LiIn2S3Br (R-3m) by DFT (r2SCAN) -> S quadrupolar coupling magnitude 7.77 MHz, position of the highest-frequency peak in the sulfur NQR spectrum 3.90 MHz, Vzz(Br) 3.34 ×10²¹ V/m², asymmetry parameter η of the Br EFG tensor 0.00, Br quadrupolar coupling magnitude 25.0 MHz, position of the highest-frequency peak in the bromine NQR spectrum 12.5 MHz
Ta2CTe2 (P-3m1, No. 164) by r2SCAN+rVV10 -> n(Te 5p) per atom summed over filled states 4.2, centre of gravity of the occupied Te 5p states with respect to the Fermi energy -3.47 eV
SrCaRhZn (R3m, No. 160) by r2SCAN+rVV10 -> Vzz(Sr) -1.33 ×10²¹ V/m², asymmetry parameter η of the Sr EFG tensor 0.00, Sr quadrupolar coupling magnitude 9.84 MHz, position of the highest-frequency peak in the strontium NQR spectrum 1.64 MHz, Vzz(Ca) 0.04 ×10²¹ V/m², Vzz(Rh) 3.59 ×10²¹ V/m²
FeNi9Pt2 (P4/mmm, No. 123) by DFT (r2SCAN) -> K0 220 GPa